Computed values

| crystal | symmetry | system | functional | remark | result |
|---|---|---|---|---|---|
| InGaZnO4 with an amorphous structure | - | O atom (neighbours Zn at 1.88 Å (which has 4 O), Zn at 1.98 Å (3 O), Zn at 2.04 Å (4 O), In at 2.49 Å (6 O); 2.61 Å from the defect) at an O vacancy holding one H (charge +1; as H on metal; the missing O was bonded to 1 In and 3 Zn; nearest metals Zn at 1.8 Å, Zn at 2.0 Å, In at 2.2 Å, Zn at 2.6 Å and Ga at 3.3 Å) | r2SCAN ΔSCF | not checked against measurements; a learned potential made the glass; without the cell's charged background, about 0.2 eV higher per unit of positive charge | O 1s XPS binding energy shift vs. the mean over O atoms in the defect-free film -0.18 eV |
| decomposition of surface-bound CH2C(CH)OH to surface-bound CH2C(CH)O and hydrogen adatom on Ru(10-15) | - | - | harmonic transition-state theory on RPBE//rev-vdW-DF2 | - | decadic logarithm of the forward rate coefficient in s⁻¹ at 200 °C 9.9; decadic logarithm of the forward rate coefficient in s⁻¹ at 300 °C 10.4; decadic logarithm of the forward rate coefficient in s⁻¹ at 400 °C 10.8; log10 of the site-normalized backward rate constant in s⁻¹ at unit coverages, 300 °C 1.8 |
| gaseous W(OH)2 | - | name: dihydroxotungsten | ωB97M-V//ωB97X-D3(BJ) | not checked against measurements; a ground state's spin is unsure | VIE 7.26 eV; first adiabatic ionization energy 7.22 eV; adiabatic electron affinity (EA_a) 0.36 eV |
| aluminum-doped HfO2 in the polar Pca2_1 phase, Al on 6.25% of cation sites with compensating V_O on 1.56% of O sites | - | (001) film at -3% biaxial strain, one quasi-random Hf30Al2O63 cell | r2SCAN+rVV10 | - | ⟨Z*⟩ of Al 3.37 e; ⟨Z*⟩ of Hf 5.16 e; ⟨Z*⟩ of O -2.56 e |
| dimerized Si(100) (2×1) with a monolayer of H, one on each dimer atom | - | C atom (in C3H9HfO3; bonded to 3 H and O; one of 3 alike) of the adsorbed product of the step Si-H* + Hf(OMe)4 → Si-Hf(OMe)3* + MeOH, coverage 0.85 per nm² | r2SCAN ΔSCF on r2SCAN+rVV10 geometries | not checked against measurements; the product may have lower forms | C 1s BE shift referenced to C with 3 H and one O as bonded neighbours in Hf(OMe)4 vapour -0.37 eV; initial-state part of the C 1s shift (relative to C bonded to 3 H and O in gaseous Hf(OMe)4) 0.90 eV; final-state (screening) part of the C 1s shift (relative to C bonded to 3 H and O in gaseous Hf(OMe)4) -1.27 eV |
| bare W(110) slab | - | reaction Hf(OtBu)4 → C16H35HfO4* + H* (by C-H scission; Hf(OtBu)4 = tetrakis(tert-butoxo)hafnium) at a full inhibitor layer of bis(dimethylamino)dimethylsilane (bound by SiMe2(NMe2)2 → SiC4H12N* + C2H6N*; 1.3 per nm²), 1.48 nm² cell | rev-vdW-DF2//r2SCAN+rVV10 | not checked against measurements; the inhibitors move aside, over an unknown barrier | transition-state energy relative to the separated reactants 0.94 eV; ΔE‡ (from the adsorbed state) 1.70 eV; ΔE_TS = E_TS(with inhibitor) − E_TS(without inhibitor), best site on each surface 3.16 eV; E(adsorbed products) − E(separated reactants) 0.13 eV |
| product complex that precedes separation into MoOClF3 and SiF(OSiH3)3 in the vapor-phase MoOF4 + SiCl(OSiH3)3 reaction | - | singlet; second reactant: a molecular model of a chloride; surface modeled: silica | r2SCAN-D4//ωB97X-D3(BJ) | not checked against measurements | H − H(separated reactants) at 298 K -80.0 kJ mol⁻¹ |
| Ir (111) surface, no adsorbates | - | etch step HF(g) → F (on 1 Ir) + H (on 1 Ir) (HF breaking its H-F bond), 1.02 nm² cell | RPBE//r2SCAN+rVV10 | not checked against measurements | ΔE‡ relative to the adsorbed state 0.70 eV; transition-state energy relative to the separated reactants 0.81 eV; barrier height for the reverse reaction 0.54 eV; overall activation barrier (maximum energy increase from any state to a subsequent one) 0.81 eV |
| gas-phase reaction InCl2(NHiPr) → InCl2(NH2) + propene | - | - | transition-state theory on r2SCAN-D4//PBE0-D3(BJ) | not checked against measurements | log10(k∞/s⁻¹) at 200 °C -12.6; log10(k∞/s⁻¹) at 300 °C -8.0; log10(k∞/s⁻¹) at 400 °C -4.8 |
| Ca3Ag8 | Im-3m, #229 | r2SCAN structure | r2SCAN+SOC + Boltzmann transport with a constant relaxation time | the same calculation in r2SCAN missed its lab check on Hall coefficients for a constant mean free path | ordinary Hall effect (OHE) coefficient at 295 K (weak field, negative for electrons) -4.48 ×10⁻¹⁰ m³/C |
| gaseous Ir(Me-amd)(C2H4)2 | - | name: (N,N'-dimethylacetamidinato)bis(ethylene)iridium | PBE0-D3(BJ)//ωB97X-D3(BJ) | not checked against measurements | VIE 6.81 eV; first adiabatic ionization energy 6.51 eV; adiabatic electron affinity (EA_a) -0.04 eV; vertical detachment energy of the anion 1.88 eV |
| amorphous In-Zn oxide (In:Zn = 1:1) | - | O atom (bonded to 3 In and 1 Zn; 3.50 Å from the defect) at an O vacancy (charge 0; the missing O was bonded to 3 In and 1 Zn; nearest metals Zn at 1.8 Å, In at 2.0 Å, In at 2.5 Å, In at 2.7 Å and Zn at 2.8 Å) | DFT-r2SCAN | not checked against measurements; a learned potential made the glass; with the core hole its sign may differ | O 1s binding energy shift without final-state effects, relative to the O average in the defect-free film -0.29 eV; initial-state ΔBE(O 1s) vs. the same atom without the defect -0.13 eV |
| Ca/Ta co-substituted rutile TiO2 (1 Ca and 2 Ta per 8 f.u., each replacing one Ti) | - | lowest arrangement found, stress-free, space group Cm, the ideal rutile cell's axes a ≤ b | DFT-PBEsol | not checked against measurements; the cell is polar, so this may be a frozen ferroelectric's response; undoped rutile TiO2 comes out much too soft; includes local shifts around the defects | ionic polarization calculated from formal charges 12.7 μC/cm2 |
| the aqueous cleavage of the Si-Cl bond of Si(OH)3-Cl by acid hydrolysis with H3O⁺ | - | 3 further explicit waters, etchant at 1 mol/L, associative path | DLPNO-CCSD(T)/CBS//B3LYP-D4 plus ωB97M-V/SMD solvation | this method missed its lab check; probably too high, as the hydronium must stay beside the bond | G(reactant complex) − G(separated reactants) at 25 °C 33.7 kJ mol⁻¹; ΔG of TS1 for Si-O bond formation at 25 °C with respect to the separate reactants 70.1 kJ mol⁻¹; Gibbs free energy of the intermediate (adduct) relative to the separated reactants at 25 °C 61.9 kJ mol⁻¹; ΔG(TS2, Si–Cl cleavage + H transfer) vs. separated reactants at 25 °C 66.7 kJ mol⁻¹; Gibbs free energy change from the separated reactants to the product complex at 25 °C 32.3 kJ mol⁻¹ |
| transition state for WF6 + SiF(OH)(OSiH3)2 → W(OSiF(OSiH3)2)F5 + HF in the gas phase | - | singlet path; second reactant: a molecular model of a silanol beside a fluoride; surface modeled: silica | ωB97X-D3(BJ) | - | abs(ν_imag) 387 1/cm; Hirshfeld fragment charge (first reactant) 0.02 e |
| the reaction BN(CH3)2* → N(CH3)2* + B* on Mo(110) | - | - | optB88-vdW//rev-vdW-DF2 | not checked against measurements | reaction energy E_rxn, non-interacting separate adsorbates 0.48 eV |
| gas-phase dissociative electron attachment e⁻ + AsMe2Ph → AsMePh⁻ + CH3 | - | - | B2GP-PLYP-D3(BJ)//ωB97X-D3(BJ) | not checked against measurements | thermochemical threshold at 0 K 1.42 eV |
| an isolated pair of neutral N and P atoms | - | lowest electronic state found, relative to the separate atoms | scalar-relativistic ωB97M-V | not checked against measurements | interaction potential at an internuclear distance of 0.8 Å 67.28 eV; interaction potential at an internuclear distance of 0.9 Å 35.70 eV; interaction potential at an internuclear distance of 1 Å 16.13 eV; interaction potential at an internuclear distance of 1.1 Å 4.683 eV; interaction potential at an internuclear distance of 1.2 Å -1.668 eV; interaction potential at an internuclear distance of 1.3 Å -4.886 eV |
| acid-hydrolytic rupture of the Si–N linkage of Si(OH)3-NH2 (a molecular model of silicon nitride) by H3O⁺ in aqueous media | - | no further explicit waters, etchant at 1 mol/L, associative path | DLPNO-CCSD(T)/CBS//B3LYP-D4 plus ωB97M-V/SMD solvation | this method missed its lab check; with so few waters the separated reactants lie too high, so the etchant seems too reactive; ωB97M-V's Si-N barriers are far below those from measured etch rates | ΔG‡ at 25 °C (maximum rise in G from the reactants or any prior minimum) 73.4 kJ mol⁻¹; log10 of the per-bond transition state theory rate in s⁻¹ at 25 °C in 1 M etchant -0.1 |
| wurtzite aluminum nitride | - | C hopping between interstitial positions, path: the lowest for long-range travel within one plane, charge +2 | DFT-PBEsol | not checked against measurements | migration energy barrier 1.09 eV |
| dissociation of gaseous Mg(OH) into Mg and OH | - | - | r2SCAN-D4//ωB97X-D3(BJ) | not checked against measurements | bond dissociation energy (BDE) at 0 K 3.24 eV |
| the gas-phase dissociation CrH⁻ → Cr + H⁻ | - | - | ωB97M-V//ωB97X-D3(BJ) | not checked against measurements; a ground state's spin is unsure; spin-contaminated | dissociation energy at 0 K 1.95 eV |
| breakup of surface-bound HCOOH into adsorbed HCO and OH fragments on the (111) face of rhodium already carrying 3.0 CH2CHCH2 per square nanometer | - | 1.01 nm² cell | harmonic transition-state theory on optB88-vdW//rev-vdW-DF2 | the same calculation in rev-vdW-DF2 missed its lab check on clean surfaces' barriers; any barrier to entering the layer is left out | log10 of the reactive sticking probability at 300 °C, assuming no blocking by the layer -1.3 |
| lone Pd atom on a substrate-free pristine 1H-MoS2 single layer | - | - | RPBE on r2SCAN+rVV10 geometries | the same calculation in r2SCAN+rVV10 missed its lab check | E_b at the lowest-energy site, relative to the free atom (positive = bound) 1.52 eV |